First-principles data

Q: What does r²SCAN give for CdMg$_{7}$S$_{5}$Se$_{3}$ (space group P3m1) (remark: without LO-TO splitting)?
A: The highest zone-center phonon frequency is 398 cm⁻¹.

Q: What does r²SCAN give for Ca$_{3}$CoC$_{4}$ (space group C2/m) (-0.5% biaxial strain in the (100) plane)?
A: The lattice constant a is 15.25 Å, the lattice constant b is 3.570 Å, the lattice constant c is 4.589 Å, the density is 3.103 g/cm³, the mean distance to the nearest neighbour is 1.835 Å and the shortest distance from Co to its first shell of neighbours is 1.800 Å.

Task: estimate the LDA result for Y$_{2}$Sc$_{2}$Se$_{3}$S (space group Pm) (-2% biaxial strain in the (001) plane).
Answer: volume 19.8 Å³ per atom

Q: What does SevenNet-0 (machine-learned potential) give for AlNbO$_{4}$ (space group Pnc2) (+2.4% uniaxial strain along [100], other dimensions held)?
A: The energy relative to the unstrained cell is 6.234 meV/atom and the uniaxial stress, positive in tension is 7.866 GPa.

Q: What does PET-OMAD-S (machine-learned potential) give for Cd2Zn3S5 (space group R3m)?
A: The volume is 21.3 Å³ per atom.

Q: What does BLYP+D3(BJ) give for Mg5CdO6 (space group Amm2)?
A: The calculated smallest direct gap is 2.496 eV.

Task: estimate the PBEsol result for MgAg$_{2}$SnS$_{4}$ (space group P$\bar{4}$2m) (-3% biaxial strain in the (001) plane).
Answer: energy relative to the unstrained cell 6.701 meV/atom and mean in-plane stress, positive in tension -1.540 GPa

Task: estimate the r²SCAN result for ZrTiNb$_{2}$N$_{4}$ (space group Pmmm) (on the lattice of ZrTiV2N4).
Answer: mean distance to the nearest neighbour 2.109 Å and mean distance from the Nb site to its 6 nearest neighbours 2.143 Å